DFT results

| formula | space group | functional | result |
|---|---|---|---|
| MnPd₂Au | P4/mmm | r2SCAN | quadrupole coupling size (Pd) 69.3 MHz; highest NQR line (Pd) 20.7 MHz |
| MnHfTiO₆ | P4₂nm | r2SCAN+U | quadrupole coupling size (Hf) 1339 MHz; highest NQR line (Hf) 271 MHz; field gradient Vzz (Ti) -1.99 ×10²¹ V/m²; field gradient's asymmetry (Ti) 0.69; quadrupole coupling size (Ti) 11.9 MHz; highest NQR line (Ti) 2.42 MHz |
| TiVGeC | P-3m1 | r2SCAN | quadrupole coupling size (V) 0.752 MHz; highest NQR line (V) 0.161 MHz; field gradient Vzz (Ge) -19.4 ×10²¹ V/m²; field gradient's asymmetry (Ge) 0.00; quadrupole coupling size (Ge) 91.9 MHz; highest NQR line (Ge) 15.3 MHz |
| LaCuF₆ | R-3m | r2SCAN | quadrupole coupling size (Cu) 0.741 MHz; highest NQR line (Cu) 0.370 MHz; field gradient Vzz (F) 11.8 ×10²¹ V/m²; field gradient's asymmetry (F) 0.70 |
| BiAlS | C2/m | r2SCAN+rVV10 | quadrupole coupling size (Al) 9.96 MHz; highest NQR line (Al) 2.93 MHz; field gradient Vzz (S) 1.30 ×10²¹ V/m²; field gradient's asymmetry (S) 0.76; quadrupole coupling size (S) 2.18 MHz; highest NQR line (S) 1.19 MHz |
| Ti₂Cr₃Si | R-3m | r2SCAN | quadrupole coupling size (Cr) 10.6 MHz; highest NQR line (Cr) 5.42 MHz; field gradient Vzz (Si) -3.25 ×10²¹ V/m²; field gradient's asymmetry (Si) 0.00 |
| K₂MnTiS₄ | Fddd | r2SCAN+rVV10 | quadrupole coupling size (Mn) 31.6 MHz; highest NQR line (Mn) 9.16 MHz; field gradient Vzz (Ti) -2.43 ×10²¹ V/m²; field gradient's asymmetry (Ti) 0.45; quadrupole coupling size (Ti) 14.5 MHz; highest NQR line (Ti) 3.05 MHz |
| CsCu₃TiSe₄ | P2₁/m | r2SCAN+rVV10 | quadrupole coupling size (Ti) 5.10 MHz; highest NQR line (Ti) 1.09 MHz |
| CsTmS₂ | P6₃/mmc | r2SCAN+rVV10 | quadrupole coupling size (S) 0.543 MHz; highest NQR line (S) 0.271 MHz |
| SrGa₂Al | Pnma | r2SCAN | quadrupole coupling size (Al) 3.42 MHz; highest NQR line (Al) 0.955 MHz |
| C₁₂H₂₈Cs₂MgN₁₂O₂₂ | P-1 | r2SCAN+rVV10 | quadrupole coupling size (Mg) 1.14 MHz; highest NQR line (Mg) 0.315 MHz |
| Nd₂CuScS₅ | Cmc2₁ | r2SCAN | quadrupole coupling size (Sc) 13.1 MHz; highest NQR line (Sc) 2.74 MHz |